Simulation summary

alpha-Al2O3 (R-3c), La on Al's site next to Mg on Al's site, in its lowest form at each charge by r2SCAN (remark: not checked against measurements) → relaxation volume in charge state -1 with the Fermi level at the valence band maximum 22.1 Å3, relaxation volume in charge state -1 with the Fermi level at the conduction band minimum 14.2 Å3, rate of change of the formation energy with equibiaxial tensile strain in (001), charge -1, Fermi level at the top of the valence band -815 meV/%, rate of change of the formation energy with uniaxial-stress tensile strain along [100], q = -1, Fermi energy at the valence band edge, lowest value over orientations -304 meV/%, max ∂E_form/∂ε for [100] uniaxial stress, tension positive, maximum taken over orientations, charge state q = -1, ε_F = VBM -276 meV/%
4H-SiC (#186), oxygen at the carbon position paired with titanium at the silicon position (OC–TiSi), ground-state configuration in each charge state by HSE06 (remark: the spin is unsure; not checked against measurements) → Ω_rel at q = 0 5.8 Å3, slope of the defect formation energy versus biaxial strain in the (001) plane (tensile positive) for charge state 0 -101 meV/%, dE_f/dε for uniaxial stress ∥ [100] (ε > 0 in tension, q = 0, min. over orientations) -66 meV/%, dE_f/dε for uniaxial stress ∥ [100] (ε > 0 in tension, q = 0, max. over orientations) 11 meV/%